First-principles data

With r²SCAN, we obtain for the (100) surface of MgHf2O5 (Cmcm) (ending in MgHf2O5 over MgHf2O5, from the bulk band edges) an electron affinity (EA) of 1.10 eV. With HSE06, we obtain for the (210) surface of ZrOS (P213) (ending in O over O and S, from the bulk band edges) an electron affinity (EA) of 3.59 eV. Calculations on the Zn4Cu2Sr9O14(100) surface (C2/m) (terminated by O over SrO2, from the bulk band edges) with HSE06 yield an electron affinity (EA) of 0.88 eV. Calculations on the Ga4Sb3As(210) surface (P-43m) (terminated by a half-occupied layer of SbAs over Ga, from the bulk band edges) with HSE06 yield an electron affinity (EA) of 4.38 eV.